Calculated properties

We ran r2SCAN+rVV10 shifted to the HSE06 gap on triclinic Sn2CaS5 [P-1] and found that its refractive index at long wavelengths is 2.62, its electronic permittivity is 6.84, its refractive index at 589 nm is 2.94, its birefringence at long wavelengths is 0.140, its birefringence at 589 nm is 0.167 and its onset of direct absorption at 1 per μm is 1.80 eV. We ran r²SCAN on tetragonal SnGa3Cu4Y2 [P-4m2] and found that its states at Fermi level with spin-orbit coupling is 0.41 per eV per atom.